Simulation summary

[HSE06 + one-dimensional multiphonon theory] monoclinic HfO2 in P21/c, interstitial Ru, net spin 1 μB at charge +1 and 0 μB at charge 0 (remark: other routes probably dominate; such values missed their lab check badly, and real capture can be far faster): direct multiphonon capture cross-section at 300 K (electron capture at charge +1) = 4.8e-17 cm², direct multiphonon capture cross-section at 150 K (electron capture at charge +1) = 2.7e-17 cm², direct multiphonon capture cross-section at 450 K (electron capture at charge +1) = 9.6e-17 cm², direct multiphonon capture coefficient at 300 K (electron capture at charge +1) = 4.5e-10 cm³/s, activation energy of the capture cross-section near 300 K (electron capture at charge +1) = 0.04 eV
[HISS + one-dimensional multiphonon theory with HSE06 coupling] 4H-SiC in P6_3mc, complex formed by hydrogen in an interstitial position and nitrogen on the carbon site, at the k site of C, total magnetic moment 0 μ_B for q = +2 and 1 μ_B for q = +1 (remark: it has rearranged away from the named sites; one charge is never the lowest (negative U); the pair isn't bound at some charges; one vibration describes it poorly; such values missed their lab check badly, and real capture can be far faster): direct multiphonon capture cross-section at 300 K (hole capture at charge +1) = 1.6e-19 cm²
[HSE06 + one-dimensional multiphonon theory] diamond-cubic Ge in Fd-3m, interstitial Mn, net spin 5 μB at charge +2 and 4 μB at charge +1 (remark: other routes probably dominate; such values missed their lab check badly, and real capture can be far faster): direct multiphonon capture cross-section at 300 K (hole capture at charge +1) = 1.2e-20 cm², direct multiphonon capture cross-section at 150 K (hole capture at charge +1) = 1.5e-23 cm², direct multiphonon capture cross-section at 450 K (hole capture at charge +1) = 4.2e-19 cm², direct multiphonon capture coefficient at 300 K (hole capture at charge +1) = 2.3e-13 cm³/s, activation energy of the capture cross-section near 300 K (hole capture at charge +1) = 0.24 eV
[DD-r²SCAN + one-dimensional multiphonon theory with HSE06 coupling] α-quartz SiO2 in P3221, C on O's site, net spin 2 μB at charge 0 and 1 μB at charge -1 (remark: from an extrapolated curve; depends on where the coupling is taken; such values missed their lab check badly, and real capture can be far faster): direct multiphonon capture cross-section at 300 K (electron capture at charge 0) = 1.9e-22 cm²
[HISS + one-dimensional multiphonon theory with HSE06 coupling] hexagonal GaN, molybdenum in an interstitial position, total magnetization (μB): 0 for q = +4, 1 for q = +3, metastable minimum for q = +3 (remark: a lower electronic state was found; an unsure charge correction; the repulsion is overstated; such values missed their lab check badly, and real capture can be far faster): direct multiphonon capture cross-section at 300 K (hole capture at charge +3) = 2.5e-21 cm²
[HSE06 + one-dimensional multiphonon theory] diamond cubic Si, complex formed by fluorine in an interstitial position and a substitutional gold dopant, total spin moment of 1 μB in the +1 charge state and 2 μB in the 0 charge state (remark: it has rearranged away from the named sites; the spin is unsure; from an extrapolated curve; other routes probably dominate; such values missed their lab check badly, and real capture can be far faster): direct multiphonon capture cross-section at 300 K (hole capture at charge 0) = 4.8e-17 cm², direct multiphonon capture cross-section at 150 K (hole capture at charge 0) = 9.7e-19 cm², direct multiphonon capture cross-section at 450 K (hole capture at charge 0) = 2.5e-16 cm², direct multiphonon capture coefficient at 300 K (hole capture at charge 0) = 7.5e-10 cm³/s, activation energy of the capture cross-section near 300 K (hole capture at charge 0) = 0.12 eV
[HSE06 + one-dimensional multiphonon theory] InGaZnO4 in P2/m, interstitial H next to interstitial O, with its cations ordered, net spin 1 μB at charge +2 and 0 μB at charge +1, in a metastable form at charge +1 (remark: the pair isn't bound at some charges; one vibration describes it poorly; other routes probably dominate; such values missed their lab check badly, and real capture can be far faster): direct multiphonon capture cross-section at 300 K (electron capture at charge +2) = 1e-20 cm², direct multiphonon capture cross-section at 150 K (electron capture at charge +2) = 7.1e-21 cm², direct multiphonon capture cross-section at 450 K (electron capture at charge +2) = 2.3e-20 cm², direct multiphonon capture coefficient at 300 K (electron capture at charge +2) = 2.3e-13 cm³/s, activation energy of the capture cross-section near 300 K (electron capture at charge +2) = 0.04 eV
[HSE06 + one-dimensional multiphonon theory] beta-Si3N4, antimony on the silicon site, total magnetization (μB): 1 for q = 0, 0 for q = -1, metastable minimum for q = -1 (remark: one charge is never the lowest (negative U); depends on where the coupling is taken; such values missed their lab check badly, and real capture can be far faster): direct multiphonon capture cross-section at 300 K (electron capture at charge 0) = 5.1e-16 cm², direct multiphonon capture cross-section at 150 K (electron capture at charge 0) = 3e-16 cm², direct multiphonon capture cross-section at 450 K (electron capture at charge 0) = 9.5e-16 cm², direct multiphonon capture coefficient at 300 K (electron capture at charge 0) = 7e-09 cm³/s, activation energy of the capture cross-section near 300 K (electron capture at charge 0) = 0.03 eV
[HISS + one-dimensional multiphonon theory with HSE06 coupling] zinc-blende Si0.5Ge0.5, mercury on the silicon site, ordered compound, not a random alloy, M_tot(q = +1) = 3 μB, M_tot(q = 0) = 2 μB (remark: the spin is unsure; from an extrapolated curve; such values missed their lab check badly, and real capture can be far faster): direct multiphonon capture cross-section at 300 K (hole capture at charge 0) = 3.2e-14 cm²
[HSE06 + one-dimensional multiphonon theory] monoclinic ZrO2 in P21/c, Os on Zr's site, net spin 2 μB at charge 0 and 1 μB at charge -1 (remark: depends on where the coupling is taken; such values missed their lab check badly, and real capture can be far faster): direct multiphonon capture cross-section at 300 K (electron capture at charge 0) = 2.9e-16 cm², direct multiphonon capture cross-section at 150 K (electron capture at charge 0) = 2.2e-16 cm², direct multiphonon capture cross-section at 450 K (electron capture at charge 0) = 5.2e-16 cm², direct multiphonon capture coefficient at 300 K (electron capture at charge 0) = 2e-09 cm³/s, activation energy of the capture cross-section near 300 K (electron capture at charge 0) = 0.03 eV
[HSE06 + one-dimensional multiphonon theory] ZB GaAs, complex formed by an arsenic vacancy and silicon on the gallium site, total spin moment of 1 μB in the +1 charge state and 0 μB in the 0 charge state (remark: one charge is never the lowest (negative U); from an extrapolated curve; other routes probably dominate; such values missed their lab check badly, and real capture can be far faster): direct multiphonon capture cross-section at 300 K (electron capture at charge +1) = 1.1e-21 cm², direct multiphonon capture cross-section at 450 K (electron capture at charge +1) = 3.1e-20 cm², direct multiphonon capture coefficient at 300 K (electron capture at charge +1) = 5.1e-14 cm³/s, activation energy of the capture cross-section near 300 K (electron capture at charge +1) = 0.24 eV